| Formula | Space group | Theory | Result |
|---|---|---|---|
| chalcophanite (ZnMn3O7·3H2O) | - | r²SCAN+U+rVV10 | other spins edge below the valence band top 0.42 eV; other spins edge above the conduction band bottom 0.40 eV |
| La2Ir | P42/mnm | r2SCAN | plasma frequency 2.84 eV; rms Fermi velocity 3.72 ×10⁵ m/s; resistivity times mean free path 24.0 ×10⁻¹⁶ Ω m²; lowest plasma frequency 2.54 eV; highest plasma frequency 2.98 eV; resistivity times mean free path along best axis 22.4 ×10⁻¹⁶ Ω m² |